Simulation summary

* Pb3In2O5Se [P4/mmm]: DFT-LDA (remark: without LO-TO splitting) highest-frequency Γ mode without LO–TO splitting 701 cm-1
* Hf3ZnAl3Si2 [P-62m]: PBEsol+SOC density of states N(E) averaged over approximately E_F ± 0.2 eV 0.523 states/eV per atom
* Au7Cu [Fm-3m]: DFT (PBEsol) calculated energy band gap 0.0 eV
* Fe4AlGaB4 [C2/m]: TPSS (remark: doubtful: it includes the strain energy of another functional's geometry) formation energy per atom -0.4 eV per atom